First-principles data

| Formula | Symmetry | Case | Functional | Remark | Result |
|---|---|---|---|---|---|
| HfZrGe2O8 | P422 | neutral Zr-on-Ge antisite, 24-atom cell, from the pure elements | PBE | doubtful: it includes the strain energy of another functional's geometry | formation energy -4.6 eV |
| GaAlNAs | P3m1 | neutral Hᵢ, 36-atom supercell, referenced to the pure elements | LDA | doubtful: it includes the strain energy of another functional's geometry | formation energy -0.7 eV |
| CuO | P4₂/mmc | (101) surface, 5.0 Å thick | PBEsol | - | surface energy 0.6 J/m² |
| MnZnCl₄ | C2/m | nanosheet, layer number N = 1 | B3LYP | - | electron affinity 3.4 eV |
| Na | P63/mmc | (0001) surface, 12.4 Å film | PBEsol | - | distance between the film's outermost nuclei 9.191 Å |
| BaSrF4 | R-3m | - | HSE06@PBE | - | calculated band gap 8.6 eV |
| AgSe | F4̄3m | (110) surface, 6.3 Å thick | r2SCAN+D3(BJ) | - | work function 5.9 eV |
| TaS₂ | - | nanosheet | rev-vdW-DF2 | - | density of states within about 0.4 eV of the Fermi level 0.461 states/eV per atom |
| bulk Janus 3R-MoSSe | - | nanosheet, N = 2 layers | PET-OMat-S+D3(BJ) (machine-learned potential) | - | cleavage energy 0.6 J/m² |
| AgAuCu₃Al₅ | Cm | - | PBE | - | formation energy -0.2 eV per atom |
| ScRh₃B | R3̄m | C_B, substituted fraction x = 1/7 | r2SCAN | doubtful: it includes the strain energy of another functional's geometry | substitution energy 1.0 eV |
| NbWS2Se2 | P-6m2 | neutral W-on-Nb antisite, 24-atom cell, from the pure elements | PBE | doubtful: it includes the strain energy of another functional's geometry | formation energy 0.6 eV |
| In₂Al₃P₄As | R3m | (112̄0) surface, 4.0 Å thick | r2SCAN | doubtful: it includes the strain energy of another functional's geometry | surface energy 0.7 J/m² |
| GaAl2Sb2As | Imm2 | (100) surface, 4.3 Å film | PET-MAD-S 1.6 (machine-learned potential) | - | surface energy 0.5 J/m² |
| Ge₇Si₅ | R3 | - | MACE-MPA-0 (machine-learned potential) | - | bulk modulus 80 GPa |
| Ga₃SeS₂ | C2/m | - | PBE+D3(BJ) | - | formation energy -0.7 eV per atom |
| TaMo | R3̄m | neutral V_Mo (next to 6 Mo and 2 Ta), 32-atom cell, Ta-rich growth conditions | r2SCAN | - | formation energy 4.1 eV |
| 2H-AlP | - | (112̄0) surface, 11.7 Å thick | LDA | doubtful: it includes the strain energy of another functional's geometry | surface energy 1.0 J/m² |
| Zn₂PI | R3m | - | rev-vdW-DF2 | - | calculated band gap 0.8 eV |
| Ba₂CdAs₂ | Cmc2₁ | (100) surface, 6.8 Å thick | PBEsol | - | ionization potential 3.5 eV |
| PtNiSi₂ | - | (010)-oriented film, ~12 Å thick, indexed on the ordered crystal's axes, outermost Pt replaced by Pd | PBE | - | density of states within about 0.2 eV of the Fermi level 0.465 states/eV per atom |
| Ba2RuSnO6 | Fm-3m | - | LDA | doubtful | density of states within about 0.4 eV of the Fermi level 0.407 states/eV per atom; spin polarisation near the Fermi level -55.27 % |
| GeSb₂Te₄ | R3m | nanosheet, layer number N = 1 | rev-vdW-DF2 | - | calculated smallest direct gap 0.545 eV |
| ordered PbSe₀.₈Te₀.₂ | C2/m | - | PBEsol | - | formation energy -0.5 eV per atom |